Fe3Pt4 (R3), (0001) surface by r2SCAN meta-GGA => γ_surf 1.71 J/m²
(0001) Ba6Br14Sr surface (R-3, #148) by r2SCAN meta-GGA => γ_surf 0.18 J/m²
(0001) Co7H surface (R-3m, #166), another cut by r2SCAN meta-GGA => γ_surf 1.20 J/m²
(101) BaLu2Se4 surface (Pnma, #62) by r2SCAN meta-GGA => γ_surf 0.69 J/m²
(110) AlAu2Ga3 surface (C2221, #20) by r2SCAN meta-GGA => γ_surf 0.96 J/m²
(10-11) high-temperature Cl8Na2Ti3 surface by r2SCAN meta-GGA => γ_surf 0.34 J/m²
(14-1) Ca5Mn8O24Sr3 surface (Pm, #6) by r2SCAN meta-GGA => γ_surf 1.31 J/m²
(112) B6CeReRu surface (Imm2, #44) by r2SCAN meta-GGA => γ_surf 2.02 J/m²
(1-10) Al4BeMgN8Si2 surface (P1, #1) by r2SCAN meta-GGA (remark: may be polar) => γ_surf 2.19 J/m²
(11-20) Be2C3MgN6 surface (P-3c1, #165) by r2SCAN meta-GGA (remark: perhaps lowered by a distortion) => γ_surf 0.29 J/m²
(210) cubic GaS8V4 surface by DFT (PBEsol) => γ_surf 0.65 J/m²
(10-12) Ru3Tc surface (P63/mmc, #194) by r2SCAN meta-GGA => γ_surf 3.23 J/m²
Cu2GeSb2S6 (P-42m), (101) surface by r²SCAN+rVV10 => γ_surf 0.35 J/m²
(10-1) Se3Ta2 surface (P21/m, #11) by r2SCAN meta-GGA => γ_surf 0.12 J/m²
(0001) MgNa2Sc2Te5 surface (P3m1, #156) by r2SCAN meta-GGA => γ_surf 0.44 J/m²
CrS (P63/mmc), (110) surface by r2SCAN meta-GGA => γ_surf 0.52 J/m²
Mo3Mn (P4/mmm), (100) surface by r2SCAN meta-GGA => γ_surf 2.86 J/m²
(10-2) F5MnMo surface (C2/c, #15) by r²SCAN+U => γ_surf 0.55 J/m²
V5O6 (C2/m), (10-1) surface by r2SCAN meta-GGA => γ_surf 1.36 J/m²
(2-1-12) SSe2Tl6 surface (P31m, #157) by r²SCAN+rVV10 => γ_surf 0.31 J/m²
(0001) anti-La2O3-type Mg3Sb2 surface by r2SCAN meta-GGA => γ_surf 0.41 J/m²
(001) Cr2SSe2 surface (C2/c, #15) by r²SCAN+rVV10 => γ_surf 0.35 J/m²
(103) As2Hg surface (P41212, #92) by r2SCAN meta-GGA (remark: may be polar) => γ_surf 0.37 J/m²
Al2W3N6 (P6322), (10-13) surface by r2SCAN meta-GGA (remark: may be polar) => γ_surf 2.94 J/m²